Calculated properties

crystal, symmetry, case, theory, remark, energy of substitution [eV]
Sr4Bi2Sb, I-42d, "Sn substituting for Sb, 1 in 4", LDA, doubtful: it includes the strain energy of another functional's geometry, 1.2
Li2SiO3, "Cmc2_1, #36", "Si-site B, sublattice concentration 1/6", WC, doubtful: it includes the strain energy of another functional's geometry, 3.3
InGa5BAs7, "R3m, #160", "In-site Sn, sublattice concentration 1/4", HSE06, doubtful: it includes the strain energy of another functional's geometry, 0.7
Ag3NO3Se, "R3c, #161", "O-site Ge, sublattice concentration 1/12", PBEsol, -, 1.0
Rh3Zn, "I4/mmm, #139", "Zn-site Li, sublattice concentration 1/8", r2SCAN, -, 0.6
In3Ga3S2Te4, "Cm, #8", "Ga-site Pb (site 2 of 3), sublattice concentration 1/9", r2SCAN+D3(BJ), -, 0.8
RhSi2, "C2/m, #12", "Rh-site Au (site 2 of 2), sublattice concentration 1/12", PBEsol, -, 1.8
K2Zn3O4, "C2/c, #15", "O-site N (site 1 of 2), sublattice concentration 1/16", LDA, doubtful: it includes the strain energy of another functional's geometry, 4.5
InRhF6, "R-3, #148", "Rh-site Ni, sublattice concentration 1/4", MS2, doubtful: it includes the strain energy of another functional's geometry, 0.0
ordered Sn0.375Ge0.0625Si0.5625, "Cm, #8", "Si-site B (site 8 of 9), sublattice concentration 1/27", r2SCAN, -, 1.3
Ti3AlC, Pm-3m, "Pb substituting for Al, 1 in 8", PBEsol, -, 0.6
ordered InP0.125As0.375Sb0.5, "Pmm2, #25", "In-site Mg (site 8 of 8), sublattice concentration 1/16", MACE-MPA-0 (machine-learned potential), -, -0.3
Mg10LaPd2, "Fmmm, #69", "La-site Ba, sublattice concentration 1/4", r2SCAN, -, 0.5
FeAl6, "Cmcm, #63", "Fe-site Ni, sublattice concentration 1/4", MS-B86bl, doubtful: it includes the strain energy of another functional's geometry, 0.2
purple gold (AuAl2), -, "Al-site Sb, sublattice concentration 1/16", LDA, doubtful: it includes the strain energy of another functional's geometry, 1.3
Sc2Hf2Co3, R-3m, "Nb substituting for Sc, 1 in 8", HSE06, doubtful: it includes the strain energy of another functional's geometry, 1.0
Na2TcI6, "R-3, #148", "I-site Te, sublattice concentration 1/24", PET-OMAD-S (machine-learned potential), doubtful: it includes the strain energy of another functional's geometry, 0.6
In3Ga3P5As, "Pm, #6", "Ga-site Ge (site 1 of 3), sublattice concentration 1/6", r2SCAN+SOC, -, 1.6
Au6In, "P4/mmm, #123", "In-site Mg, sublattice concentration 1/4", r2SCAN+SOC, doubtful: it includes the strain energy of another functional's geometry, -1.2
MgVO3, "Cmcm, #63", "vanadium-site Cd, sublattice concentration 1/8", HSE06, -, 6.9
Ti4Co7Ge6, "Im-3m, #229", "Ge-site Sn, sublattice concentration 1/12", r2SCAN, -, 1.2
AgCu2Ga2, P4/mbm, "Zn substituting for Cu, 1 in 12", HSE06, -, 0.5
Mn2CoZn, P4mm, "Ir substituting for Co, 1 in 8", r2SCAN, doubtful: it includes the strain energy of another functional's geometry, -0.5
ZrPd3Ge2, Pmc21, "Bi substituting for Ge (next to 8 Pd and 1 Zr), 1 in 8", r2SCAN, -, 0.8